NdFe4B4 (#86), (110) slab; r2SCAN meta-GGA; work function 2.55 eV
Zr4TiN5 (I4/m), (310) surface; r2SCAN meta-GGA; work function 2.21 eV
ZrTi2Ni (#63), (010) slab, spin-unpolarized; r2SCAN meta-GGA; work function 3.59 eV
MnPt2Al4 (#166), (01-15) slab; r2SCAN meta-GGA; work function 4.39 eV
Li4RuH5 (I4/m), (112) surface; r2SCAN meta-GGA; work function 2.64 eV
Sc2Au (#62), (201) slab; r2SCAN meta-GGA; work function 3.34 eV
KAg9Al2 (#141), (110) slab; r2SCAN meta-GGA; work function 3.63 eV
Hf5Co (#63), (101) slab, spin-unpolarized; r2SCAN meta-GGA; work function 3.78 eV
Fe3Ir2 (C2/m), (001) surface; r2SCAN meta-GGA; work function 4.26 eV
CaNbO3 (Pnma), (001) surface; DFT (PBEsol); work function 3.08 eV
ScAu8 (#139), (110) slab; r2SCAN meta-GGA; work function 4.83 eV
Ag2Au2In (#15), (112) slab; r2SCAN meta-GGA; work function 4.58 eV
Y3ZnIn2 (#123), (103) slab; r2SCAN meta-GGA; work function 3.67 eV
HfTa3N6 (P21/m), (20-1) surface; r2SCAN meta-GGA; work function 4.00 eV
Sc3Cu2Ga (#164), (0001) slab; r2SCAN meta-GGA; work function 3.11 eV
Ti6ON5 (C2/m), (131) surface; r2SCAN meta-GGA; work function 2.58 eV
TaTc (#221), (211) slab; r2SCAN meta-GGA; work function 3.90 eV
Co3Ni (P63/mmc), (0001) surface; r2SCAN meta-GGA; work function 4.93 eV
Ni2GeP (#57), (120) slab, spin-unpolarized; r2SCAN meta-GGA; work function 5.02 eV
Sr2ZnReO6 (#87), (301) slab; r2SCAN meta-GGA; work function 3.73 eV
ZrFe5Si3 (#11), (20-1) slab; r2SCAN meta-GGA; work function 4.02 eV
AcAgBi2 (#129), (201) slab; r2SCAN+rVV10; work function 3.87 eV
Hf7N8 (#2), (212) slab; r2SCAN meta-GGA; work function 2.19 eV
Cu2Au5 (#15), (201) slab; r2SCAN meta-GGA; work function 5.08 eV
Ta6Mo5Fe (#71), (101) slab; r2SCAN meta-GGA; work function 4.08 eV